Computed values

crystal; space group; system; method; remark; result; observed
AlInBP3; No. 156; (11-20) surface plane, d_slab = 3.7 Å; PET-OMAD-S (machine-learned potential); -; surface energy σ 0.45 J m-2; -
NbIrIn; P-62m; (10-10) surface, 20.0 Å film; hybrid DFT (HSE06); doubtful: it includes the strain energy of another functional's geometry; surface energy σ 2.20 J m-2; -
GaNi2La2; No. 127; (100) surface plane, d_slab = 3.6 Å; DFT (PBEsol); -; calculated band gap 0.00 eV; -
NiCo5S8; No. 119; neutral nickel antisite on the sulfur site (next to 3 Co and 1 Ni), relative to the pure elements, supercell of 28 atoms; GAM; -; energy of formation 2.42 eV; -
Zn3ZrY2; No. 164; neutral zirconium antisite on the zinc site (8-fold site), relative to the pure elements, supercell of 36 atoms; BEEF-vdW; doubtful: it includes the strain energy of another functional's geometry; energy of formation 1.71 eV; -
Zr4Mn; I4/m; (101) surface, 8.9 Å film; DFT (r2SCAN); -; "⟨dNN⟩ 2.591 angstrom; distance between the top and bottom atomic planes of the slab 8.198 angstrom; minimum nearest-neighbour distance 2.438 angstrom"; -
Ba2Pd3AgSb4; P-4m2; neutral H interstitial, 30-atom cell; DFT (PBEsol); -; DOS within ~0.4 eV of EF 0.401 states/eV per atom; -
CdBr2; No. 186; 2D form, N = 4 layers; r2SCAN+D3(BJ); -; ionisation energy 7.57 eV; -
trigonal LuH3; -; calcium on the lutetium site, 1 out of 6; r2SCAN+D3(BJ)-ATM+SOC; -; calculated ε(lowest unoccupied) − ε(highest occupied) 0.000 eV; -
Hf2TiN2; C2/m; (001) surface, 11.3 Å film; hybrid DFT (HSE06); -; electron work function 3.03 eV; -
SnIn2Ni9; No. 123; zinc on the nickel site (site 1 of 4), 1 out of 36; DFT (PBEsol); -; substitution energy -0.13 eV; -
Sn4Sb3Te; No. 65; neutral native antimony interstitial, relative to the pure elements, supercell of 32 atoms; PET-MAD-S 1.6 (machine-learned potential); -; energy of formation 1.72 eV; -
W3Mo3RuIr; R3; Pt substituting for Ir, 1 in 4; hybrid DFT (HSE06); -; DOS within ~0.4 eV of EF 0.771 states/eV per atom; -
Ti2W3; -; (0001) film, about 9 Å thick ({111} on the underlying cubic axes), with Ge for the outermost Ti; DFT (LDA); -; DOS within ~0.2 eV of EF 0.891 states/eV per atom; -
Ca6Pd2Ge; P-62m; (10-10) surface, 20.1 Å film; hybrid DFT (HSE06); -; DOS within ~0.2 eV of EF 0.562 states/eV per atom; -
hexagonal Na3P; -; -; SevenNet-0 (machine-learned potential); -; formation energy per atom -0.32 eV per atom; formation enthalpy -32 kcal/mol (Na3As type)
Al3Ni2PtCo2; No. 65; neutral cobalt vacancy, periodic cell with 32 atoms; hybrid DFT (HSE06); -; "DOS within ~0.4 eV of EF 0.297 states/eV per atom; spin polarisation of the electronic states near the Fermi level -9.37 %; net μ_spin per cell 11.24 Bohr magnetons; maximum atom-resolved spin moment 1.692 Bohr magnetons"; -
Si-III; -; substitutional palladium dopant, 1 out of 64; DFT (PBEsol); -; substitution energy -0.34 eV; -
BeCsBr3; No. 36; (010) surface plane, d_slab = 7.1 Å; N12-SX; -; ionisation energy 6.98 eV; -
LiCO2; No. 14; neutral carbon vacancy, relative to the pure elements, supercell of 32 atoms; MACE-MPA-0 (machine-learned potential); -; energy of formation 3.72 eV; -
HgCdO2; No. 59; -; PBEsol+D3(BJ); doubtful: it includes the strain energy of another functional's geometry; formation energy per atom -0.66 eV per atom; -
Ti3In2Se6; C2/m; (010) surface, 10.6 Å film; hybrid DFT (HSE06); doubtful: it includes the strain energy of another functional's geometry; surface energy σ 0.45 J m-2; -
AgAuPdSc; No. 119; -; DFT (PBEsol); -; θD from elastic constants 291.8 K; -
In3Y2La; No. 123; germanium on the indium site (14-fold site), 1 out of 12; BEEF-vdW; doubtful: it includes the strain energy of another functional's geometry; substitution energy -0.03 eV; -